Computed values

diamond cubic Si, S_Si–Clᵢ pair, charge 0, spin 1/2, about Cs symmetry, nucleus: Si with 4 Si at 2.35 to 2.36 Å, 5.57 Å from the atom with the most spin by HSE06 -> net spin on the atom (in its Voronoi cell) 0.021 electrons, net s spin on the atom (in its PAW sphere) 0.004 electrons, net p spin on the atom (in its PAW sphere) 0.006 electrons